At the DFT-HSE06 level, Cl on O's site in K3(SeO4)F (space group I4/mcm) shows a (1+/0) CTL above the VBM of 2.90 eV, a (1+/0) CTL below the CBM of 3.31 eV, a (0/1-) CTL above the VBM of 3.35 eV and a (0/1-) CTL below the CBM of 2.86 eV.

According to r²SCAN with HSE06 band edges, the $\mathrm{V_{Mg}}$ defect in MgSiAsP (space group I2$_{1}$2$_{1}$2$_{1}$, no. 24) (remark: further charges may be stable) has a (2+/1+) CTL above the VBM of 0.17 eV, a (2+/1+) CTL below the CBM of 1.72 eV, a (1+/0) CTL above the VBM of 0.41 eV, a (1+/0) CTL below the CBM of 1.48 eV, a (0/1-) CTL above the VBM of 0.63 eV and a (0/1-) CTL below the CBM of 1.26 eV.

At the DFT-HSE06 level, the $\mathrm{Nb_{Mo}}$ defect in ordered K$_{1.25}$Na$_{0.75}$MoO$_{4}$ (space group P1, no. 1) (crystallographic site 1a located at 0.01, 1.01, 0.72) (remark: further charges may be stable) shows a (1+/1-) CTL above the VBM of 2.24 eV and a (1+/1-) CTL below the CBM of 3.64 eV.

According to DFT-HSE06, the $\mathrm{N_{O}}$ defect in scheelite-type scandium vanadate (space group I4$_{1}$/a, no. 88) (remark: further charges may be stable) has a (3+/1+) CTL above the VBM of 1.91 eV, a (3+/1+) CTL below the CBM of 2.07 eV, a (1+/1-) CTL above the VBM of 2.06 eV and a (1+/1-) CTL below the CBM of 1.92 eV.

According to r²SCAN with HSE06 band edges, the $\mathrm{Ni_{Bi}}$ defect in Bi$_{12}$SiO$_{20}$ (bismuth silicon oxide) (space group I23, no. 197) has a (1+/0) CTL above the VBM of 0.22 eV, a (1+/0) CTL below the CBM of 3.39 eV, a (0/1-) CTL above the VBM of 1.19 eV, a (0/1-) CTL below the CBM of 2.42 eV, a (1-/2-) CTL above the VBM of 2.92 eV and a (1-/2-) CTL below the CBM of 0.69 eV.

According to DFT-HSE06, the $\mathrm{H_{i}}$ defect in Mg$_{3}$Al$_{2}$Si$_{3}$O$_{12}$ garnet has a (1+/1-) CTL above the VBM of 4.86 eV and a (1+/1-) CTL below the CBM of 2.20 eV.

At the DFT-HSE06 level, a H_i center in BaZnTe2O7 (space group Ama2, no. 40) shows a (1+/1-) CTL above the VBM of 2.51 eV and a (1+/1-) CTL below the CBM of 1.06 eV.

According to DFT-HSE06, the $\mathrm{Cl_{S}}$–$\mathrm{Cl_{S}}$ pair in zinc-blende ZnS (remark: the host may rearrange around Cl_S–Cl_S(0)) has a (2+/0) CTL above the VBM of 2.68 eV and a (2+/0) CTL below the CBM of 0.70 eV.